DFT results

HSE06 predicts that Be on Ga's site next to Sn on Ga's site in beta-Ga2O3 [C2/m] (charge +1, spin 1/2, on the Ga site with 4 O at a mean 1.84 Å and the Ga site with 6 O at a mean 2.00 Å, about Cs symmetry, nucleus: O with 1 Be at 1.95 Å and 2 Ga at 2.10 Å, with the most spin) has an integrated p spin density inside the atomic PAW sphere of 0.723 electrons.
r²SCAN ΔSCF on r²SCAN+rVV10 geometries predicts that a surface N atom (bonded to H and Si, and to B of the adsorbate; donating an H bond to N; level with the adsorbate-free surface's top heavy atom) beside the adsorbed product of the step N-BCl2* + N2H4 → N-BCl(NHNH2)* + HCl (earlier: BCl3 binds at N-H and loses Cl as HCl) on (0001)-oriented β-Si3N4 with surface concentrations of 6.0 × 10¹⁴ NH2/cm² and 6.0 × 10¹⁴ NH/cm² (coverage 0.67 per nm²) (remark: its lab check passed, but had no case like this; the product may have lower forms) has a N 1s binding energy (referenced to the vacuum level of the adsorbate-free surface, calibrated to one measured line) of 401.57 eV, a XPS chemical shift of N 1s from the substrate component of 1.15 eV, an initial-state N 1s chemical shift referenced to the substrate signal of 0.63 eV and a ΔBE_final(N 1s) vs. substrate peak of 0.52 eV.
HSE06 at r²SCAN's lattice predicts that a H interstitial neighboring a N monovacancy (H_i–V_N) in 2H-AlN (charge -1, C1 but nearly Cs symmetry, local vibrational mode: the 3rd highest of 3) has a wave number within the harmonic approximation of 1138 cm^-1.
r²SCAN on r²SCAN+rVV10 geometries predicts that γ-InSe (R3m) with P on 3.12% of the Se sites (5.3×10²⁰ cm⁻³) (bulk layered crystal, periodic array of neutral dopants, site beside 3 In (in its layer's lower half, along z), at the undoped r2SCAN+rVV10 lattice, site symmetry 3m, no spin-orbit coupling) (remark: not checked against measurements; another form is close in energy, and other methods may prefer it) has a root-mean-square matrix element for hole scattering by dopants, multiplied by the cell volume, at wavevector transfer 0.52 Å⁻¹ and 0.36 eV from the band edge of 200 eV Å³.
r²SCAN with a full core hole gives an O atom (neighbours Ga at 1.85 Å (which has 4 O), Ga at 1.86 Å (4 O), In at 2.13 Å (5 O); 3.92 Å from the defect) at an O vacancy (charge 0; the missing O was bonded to 1 In and 3 Ga; nearest metals In at 1.8 Å, Ga at 2.0 Å, Ga at 2.3 Å, Ga at 2.3 Å and Zn at 3.5 Å) in amorphous 2:3:1 indium-gallium-zinc oxide (remark: such values missed their lab check; a learned potential made the glass) a chemical shift of the O K absorption edge onset vs. the same atom with the defect absent of 0.19 eV and a centre-of-gravity shift of the O K-edge absorption spectrum with respect to the same atom in the defect-free cell of -0.27 eV.
harmonic transition-state theory on r²SCAN+rVV10//rev-vdW-DF2 gives the reaction Ru(C6H6)(tmm)* + O* → Ru(cyclo[CCHCHCHCHCH])(tmm)* + OH* on Ru(0001) precovered with 10.1 O per nm² (1.59 nm² cell, tmm: trimethylenemethane) (remark: the same calculation in rev-vdW-DF2 missed its lab check on clean surfaces' barriers; only an estimate, as no saddle converged; may be too fast, as any rise to the separated fragments isn't counted) a log₁₀(k_1/s⁻¹), forward step, per site with θ = 1 for each adsorbed reactant, T = 200 °C of 0.5, a log₁₀(k_1/s⁻¹), forward step, per site with θ = 1 for each adsorbed reactant, T = 300 °C of 2.7 and a log₁₀(k_1/s⁻¹), forward step, per site with θ = 1 for each adsorbed reactant, T = 400 °C of 4.3.
r²SCAN ΔSCF on r²SCAN+rVV10 geometries predicts that an O atom (in ClMoO2; bonded to Mo; one of 2 alike) of the adsorbed product of the step S-H* + MoO2Cl2 → S-MoO2Cl* + HCl on Ge(100)-(2×1), with one SH and one H on each dimer, and every SH on the same side of the row (coverage 0.78 per nm²) (remark: its lab check passed, but had no case like this; the product may have lower forms; less sure, as electrons probably drifted into a level that the hole pulls down) has an O 1s binding energy (referenced to the vacuum level of the adsorbate-free surface, calibrated to one measured line) of 535.55 eV.
r²SCAN+rVV10 gives the reaction Cr* + F* + CH4(g) → Cr(CH3)* + HF(g) at a top Cr atom (originally bonded to 5 F) on CrF3(01-12) at its fivefold site (1.27 nm² cell) (remark: not checked against measurements) an energy of reaction for ligand uptake of 2.06 eV.
r²SCAN with half a core hole predicts that an O atom (neighbours Ga at 1.86 Å (which has 5 O), Ga at 1.86 Å (3 O); 3.15 Å from the defect) at an O vacancy (charge 0; the missing O was bonded to 3 Ga; nearest metals Ga at 1.5 Å, Ga at 1.7 Å, Ga at 2.5 Å, Ga at 3.3 Å and Ga at 3.5 Å) in amorphous 1:4:1 indium-gallium-zinc oxide (1 eV broadening, energy scale calibrated to ZnO's measured peak) (remark: such values missed their lab check; a learned potential made the glass) has a photon energy at which the O K-edge absorption cross section first reaches 0.25 Mb of 531.69 eV, an O K-edge absorption centroid position in the 528–548 eV window of 538.68 eV, an O K-edge XAS peak position (1st of 4 peaks) of 534.6 eV, an energy of the 2nd of 4 peaks in the O K-edge XANES of 536.7 eV, a hν at O K-edge XAS peak 3 of 4 of 542.3 eV and an O K-edge NEXAFS peak position (4th of 4) of 544.5 eV.
one-shot HSE06 on r²SCAN+rVV10 orbitals and geometries gives a vacuum-separated HfO2 (001) slab containing 6 cation planes and constructed from the tetragonal structure (space group P42/nmc) (indexed on a 3.6 × 3.6 × 5.2 Å cell, at -1.5% biaxial strain, bare) (remark: not checked against measurements; it may have no barrier to the lower form; only metastable) an E_surf (mean of both faces, relative to the equally strained crystal) of 1.30 J/m² and an energy difference ΔE relative to the undeformed monoclinic (P21/c) bulk crystal of 519.4 meV per cation.
rev-vdW-DF2 gives hydrogen loss from adsorbed CH3C(CH2)NCHCH (CH3C(CH2)NCHCH* → CH2C(CH2)NCHCH* + H*) on the Ni/Si-terminated NiSi(010) slab with bulk axes b < a < c a d(C–H) at the transition state for the bond being cleaved of 1.64 angstrom, a modulus of the imaginary harmonic frequency of the transition structure on a rigid slab of 736 cm^-1, a transition-state net Bader charge of the adsorbate of -1.91 e and a ZPE difference between transition state and initial state of -0.17 eV.
PBEsol on r²SCAN+rVV10 geometries gives a vacuum-separated Hf0.5Zr0.5O2 (001) slab containing 6 cation layers and constructed from the monoclinic structure (space group P21/c) (Hf and Zr in alternate planes, 2×1 cell, bare, doped with 1 Ba for Hf and 1 O vacancy per 53 Å² cell, dopants in the outermost cation layer at the face with the lower vacuum level before doping) (remark: not checked against measurements; includes a lasting rearrangement of the host) a solution energy per Ba from rock-salt (B1) BaO, precipitating monoclinic HfO2 of -1.791 eV per Ba and a doping-induced change in the work function difference between faces (initially higher vacuum-level face minus initially lower) of 1.72 eV.
HSE06 gives a C interstitial (C_i) in α-Al2O3 (in its lowest form at each charge) (remark: a doubtful state; not checked against measurements) a ΔV_rel (q = -2, E_F = E_V) of 15.1 Å³, a trace of the relaxation volume tensor for q = -2, E_F at the CBM of -1.3 Å³, a linear strain dependence of the formation energy under in-plane biaxial tension on (001), defect charge -2, Fermi level pinned at the valence band edge of -651 meV/%, a lowest slope of formation energy vs. tensile strain among defect orientations, uniaxial stress along [100], charge -2, Fermi level at the valence band maximum of -253 meV/% and a strain coefficient of the formation energy (tension positive) for uniaxial loading along [100] with free lateral relaxation, most positive over orientations, charge -2, Fermi level at E_V of -209 meV/%.
r²SCAN-D4//ωB97X-D3(BJ) gives the gas-phase ligand exchange NbH3Cp2 + AlCl3 → NbH3CpCl + AlCpCl2 (remark: not checked against measurements) a H(TS) − ΣH(isolated starting reactants) at 298 K for step 1 of 2 on the singlet path of 65.9 kJ/mol.
HISS gives an O vacancy near the interface of Al2O3 on As-terminated In0.5Ga0.5As(001) (5.2 Å into the amorphous Al2O3 from interface 1, the upper As-terminated (001) face of In0.5Ga0.5As against Al2O3, at a site bonded to 3 Al) (remark: one site in one model; one charge is only metastable; the glass itself may hold the carrier; not converged with the cell's size; a lower structure may be missing; the same calculation in HSE06 missed its lab check) a Fermi level position above the In0.5Ga0.5As VBM where the stable charge state changes between +2 and +1 of 1.17 eV and a Fermi level position above the In0.5Ga0.5As VBM where the stable charge state changes between +2 and 0 of 1.10 eV.
PW6B95-D3(BJ)//ωB97X-D3(BJ) predicts that the gas-phase reaction Sn(N(CH3)2)4 + OH → Sn(CH3NCH2)(N(CH3)2)3 + H2O has a molar reaction enthalpy Δ_rH at T = 298 K of -117.8 kJ/mol.
HSE06 gives an Os substitutional on Zn (Os_Zn) in wurtzite ZnO [P6_3mc] (net spin 2 μB at charge +2 and 3 μB at charge +1, in a metastable form at charge +2) (remark: the spin is unsure) a (+1/+2) level relative to the valence band maximum of 2.10 eV and a (+1/+2) level's depth below the conduction band minimum of 0.45 eV.
ωB97M-V//r²SCAN+rVV10 gives the reaction Al(CH3)2* → AlCH3* + CH3* (decomposition of an adsorbed fragment; the group's CH3 moves to a surface In atom that is bonded to its site, and its Al atom bonds to a surface P atom that is two bonds from its site) at two bonded surface atoms (In-CH3 and P-Al(CH3)2) on otherwise unpassivated InP(110) surface (1.47 nm² cell) (remark: r2SCAN+rVV10 missed its lab check on barriers; the surface rearranged as it relaxed) an E_act, measured from the start of the reaction coordinate of 0.73 eV and a reverse activation barrier E_a(rev) of 0.28 eV.
r²SCAN ΔSCF on r²SCAN+rVV10 geometries gives a surface Mo atom (bonded to 2 O and 10 Mo, and to Co of the adsorbate; 1.0 Å below the adsorbate-free surface's top heavy atom) beside reacted dicobalt hexacarbonyl tert-butylacetylene (rearranged) on Mo(110)-(2×1) with 0.5 ML of O in threefold hollow sites (coverage 0.55 per nm²) (remark: its lab check passed, but had no case like this; other products may be lower) an E_B(Mo 3d5/2) (E_F = 0, calibrated to one experimental line) of 228.27 eV, a XPS chemical shift of Mo 3d5/2 from the substrate component of 0.37 eV, an initial-state Mo 3d5/2 chemical shift referenced to the substrate signal of 0.46 eV and a ΔBE_final(Mo 3d5/2) vs. substrate peak of -0.09 eV.
rev-vdW-DF2//r²SCAN+rVV10 predicts that the reaction O-H* + Ti(OtBu)4 → O-Ti(OtBu)3* + tBuOH (first ligand exchange) on hydroxylated anatase TiO2(001), with 4.7 terminal OH per nm² (1.28 nm² cell) (remark: not checked against measurements) has a net reaction energy including product desorption, from separated reactants to separated products of -0.97 eV.
PBEsol on rescaled r²SCAN geometries gives the interstitial-interstitial C–O complex in Rh [Fm-3m] (108-site supercell, 3.33 Å apart, sharing 1 host neighbour, C beside 6 Rh, O beside 4 Rh) (remark: not checked against measurements; may not be converged with the cell's size) an E_bind (> 0 attractive, < 0 repulsive) of -0.174 eV.
LAK on r²SCAN geometries gives an In atom (with a share of the trapped electrons; neighbours O at 2.11, 2.13, 2.38 and 2.56 Å; nearest metal In at 2.81 Å; 1.45 Å from the defect) at an O vacancy with one H 2.2 Å away (charge -1; as H on metal; the missing O was bonded to 2 In and 1 Ga; the metals nearest to the vacant site are In at 1.4 Å, In at 1.9 Å, Ga at 2.9 Å, Zn at 3.0 Å and Ga at 3.1 Å) in amorphous InGaZnO4 with a low mass density of 5.53 g cm⁻³ (remark: such values missed their lab check, which had only other elements; a learned potential made the glass; it may ionize in a larger cell; metals trap two of the electrons, and in HSE06 such forms are almost never as stable as charge +1; the sign means little, as η is near 1) a ¹¹⁵In quadrupolar coupling constant C_Q of -368 MHz and an asymmetry parameter η of the electric field gradient tensor of 0.94.
optB88-vdW//rev-vdW-DF2 gives AlH(CH3) on dmap-precovered Al/Ni-terminated NiAl(110) (2.4 dmap/nm²) (1.64 nm² cell, dmap: 1-dimethylamino-2-propoxide) (remark: the same calculation in rev-vdW-DF2 missed its lab check on clean surfaces; the layer has a lower arrangement that the search missed) a formation energy from bulk Al and gaseous CH4 of -1.23 eV.
r²SCAN ΔSCF on r²SCAN+rVV10 geometries predicts that a Co atom (bonded to 5 C and Co; one of 2 alike) of intact adsorbed dicobalt hexacarbonyl tert-butylacetylene on bare, unpassivated (-111) surface of the monoclinic polymorph of ZrO2 (coverage 0.75 per nm²) (remark: its lab check passed, but had no case like this; its calibration, in a metal, may not carry over; at best metastable, as a reacted form is lower; less sure for a transition metal in a compound) has a Co 2p3/2 binding energy (referenced to the vacuum level of the adsorbate-free surface, calibrated to one measured line) of 785.49 eV.